Q: What does r2SCAN+rVV10//rev-vdW-DF2 give for CH3C(CH2)NH2(ads) on CoSi2(111) with Si termination (remark: the same calculation in rev-vdW-DF2 missed its lab check on binding energies)?
A: The ΔG_ads (harmonic approximation, 200 °C, 10 Pa) is -0.11 eV, the ΔG_ads (harmonic approximation, 300 °C, 10 Pa) is 0.15 eV and the ΔG_ads (harmonic approximation, 400 °C, 10 Pa) is 0.41 eV.

Q: What does optB88-vdW//rev-vdW-DF2 give for O3 adsorbed on Ni(111) (remark: the same calculation in rev-vdW-DF2 missed its lab check on binding energies; a stray imaginary mode, so a lower structure may lie near; some starts fell apart, so it may be short-lived)?
A: The ΔG_ads (harmonic approximation, 200 °C, 10 Pa) is -1.88 eV, the ΔG_ads (harmonic approximation, 300 °C, 10 Pa) is -1.64 eV and the ΔG_ads (harmonic approximation, 400 °C, 10 Pa) is -1.40 eV.

Task: estimate the optB88-vdW//rev-vdW-DF2 result for chd adsorbed on Al-terminated RuAl(100) (chd: 1,3-cyclohexadiene) (remark: the same calculation in rev-vdW-DF2 missed its lab check on binding energies).
Answer: ΔG_ads (harmonic approximation, 200 °C, 10 Pa) -0.44 eV, ΔG_ads (harmonic approximation, 300 °C, 10 Pa) -0.16 eV and ΔG_ads (harmonic approximation, 400 °C, 10 Pa) 0.13 eV

Task: estimate the rev-vdW-DF2 result for Al(CH3CH(CH2)CH3)Cl2/Al3Ta(110) (Al-terminated) (remark: this method missed its lab check on binding energies).
Answer: ΔG_ads (harmonic approximation, 200 °C, 10 Pa) -0.75 eV, ΔG_ads (harmonic approximation, 300 °C, 10 Pa) -0.46 eV and ΔG_ads (harmonic approximation, 400 °C, 10 Pa) -0.18 eV

Q: What does optB88-vdW//rev-vdW-DF2 give for CH4 on the silicon-terminated PtSi(011) surface, Miller index referred to axes b < a < c (remark: the same calculation in rev-vdW-DF2 missed its lab check on binding energies)?
A: The ΔG_ads (harmonic approximation, 200 °C, 10 Pa) is 0.64 eV, the ΔG_ads (harmonic approximation, 300 °C, 10 Pa) is 0.79 eV and the ΔG_ads (harmonic approximation, 400 °C, 10 Pa) is 0.94 eV.

Task: estimate the rev-vdW-DF2 result for CH2CHCHCH2 on the mixed nitrogen/titanium-terminated TiN (100) surface (remark: this method missed its lab check on binding energies).
Answer: ΔG_ads (harmonic approximation, 200 °C, 10 Pa) 0.22 eV, ΔG_ads (harmonic approximation, 300 °C, 10 Pa) 0.50 eV and ΔG_ads (harmonic approximation, 400 °C, 10 Pa) 0.77 eV

Q: What does rev-vdW-DF2 give for the MoI3 adsorbate on the Si termination of hexagonal MoSi2(10-11) (remark: this method missed its lab check on binding energies; the surface itself rearranges; some starts fell apart, so it may be short-lived)?
A: The ΔG_ads (harmonic approximation, 200 °C, 10 Pa) is -2.94 eV, the ΔG_ads (harmonic approximation, 300 °C, 10 Pa) is -2.63 eV and the ΔG_ads (harmonic approximation, 400 °C, 10 Pa) is -2.33 eV.

Task: estimate the optB88-vdW//rev-vdW-DF2 result for CHD* on Cu(111) (chd: 1,3-cyclohexadiene) (remark: the same calculation in rev-vdW-DF2 missed its lab check on binding energies).
Answer: ΔG_ads (harmonic approximation, 200 °C, 10 Pa) 0.46 eV, ΔG_ads (harmonic approximation, 300 °C, 10 Pa) 0.70 eV and ΔG_ads (harmonic approximation, 400 °C, 10 Pa) 0.94 eV

Task: estimate the r2SCAN+rVV10//rev-vdW-DF2 result for CH3NCH2 adsorbed on Si-terminated C54-TiSi2(111) (remark: the same calculation in rev-vdW-DF2 missed its lab check on binding energies).
Answer: ΔG_ads (harmonic approximation, 200 °C, 10 Pa) -0.52 eV, ΔG_ads (harmonic approximation, 300 °C, 10 Pa) -0.24 eV and ΔG_ads (harmonic approximation, 400 °C, 10 Pa) 0.04 eV

Q: What does RPBE//rev-vdW-DF2 give for the ring species C(CH2)CHCHCHCH adsorbed on HfSi(210) with Si as the outermost layer (b axis shortest, a axis longest) (remark: the same calculation in rev-vdW-DF2 missed its lab check on binding energies)?
A: The ΔG_ads (harmonic approximation, 200 °C, 10 Pa) is 0.23 eV, the ΔG_ads (harmonic approximation, 300 °C, 10 Pa) is 0.52 eV and the ΔG_ads (harmonic approximation, 400 °C, 10 Pa) is 0.81 eV.

Task: estimate the r2SCAN+rVV10//rev-vdW-DF2 result for the N(CH3)3 adsorbate on Co(0001) (remark: the same calculation in rev-vdW-DF2 missed its lab check on binding energies).
Answer: ΔG_ads (harmonic approximation, 200 °C, 10 Pa) 0.07 eV, ΔG_ads (harmonic approximation, 300 °C, 10 Pa) 0.32 eV and ΔG_ads (harmonic approximation, 400 °C, 10 Pa) 0.57 eV

Q: What does r2SCAN+rVV10//rev-vdW-DF2 give for the CH3CCH adsorbate on Rh(211) (remark: the same calculation in rev-vdW-DF2 missed its lab check on binding energies; the slab's lower magnetic state isn't used)?
A: The ΔG_ads (harmonic approximation, 200 °C, 10 Pa) is -2.15 eV, the ΔG_ads (harmonic approximation, 300 °C, 10 Pa) is -1.88 eV and the ΔG_ads (harmonic approximation, 400 °C, 10 Pa) is -1.61 eV.

Q: What does RPBE//rev-vdW-DF2 give for O2 on the Ni/Si-terminated NiSi(010) surface (b < a < c setting) (remark: the same calculation in rev-vdW-DF2 missed its lab check on binding energies; some starts fell apart, so it may be short-lived)?
A: The ΔG_ads (harmonic approximation, 200 °C, 10 Pa) is -1.36 eV, the ΔG_ads (harmonic approximation, 300 °C, 10 Pa) is -1.12 eV and the ΔG_ads (harmonic approximation, 400 °C, 10 Pa) is -0.88 eV.

Task: estimate the r2SCAN+rVV10//rev-vdW-DF2 result for SiClF3 on the silicon-terminated IrSi(011) surface, Miller index referred to axes b < a < c (remark: the same calculation in rev-vdW-DF2 missed its lab check on binding energies).
Answer: ΔG_ads (harmonic approximation, 200 °C, 10 Pa) 0.76 eV, ΔG_ads (harmonic approximation, 300 °C, 10 Pa) 0.99 eV and ΔG_ads (harmonic approximation, 400 °C, 10 Pa) 1.21 eV

Task: estimate the r2SCAN+rVV10//rev-vdW-DF2 result for H2O on Al-terminated θ-CuAl2(001) (remark: the same calculation in rev-vdW-DF2 missed its lab check on binding energies).
Answer: ΔG_ads (harmonic approximation, 200 °C, 10 Pa) 0.42 eV, ΔG_ads (harmonic approximation, 300 °C, 10 Pa) 0.64 eV and ΔG_ads (harmonic approximation, 400 °C, 10 Pa) 0.86 eV

Task: estimate the r2SCAN+rVV10//rev-vdW-DF2 result for CH3 on the mixed aluminum/iridium-terminated IrAl (110) surface (remark: the same calculation in rev-vdW-DF2 missed its lab check on binding energies).
Answer: ΔG_ads (harmonic approximation, 200 °C, 10 Pa) -0.75 eV, ΔG_ads (harmonic approximation, 300 °C, 10 Pa) -0.52 eV and ΔG_ads (harmonic approximation, 400 °C, 10 Pa) -0.30 eV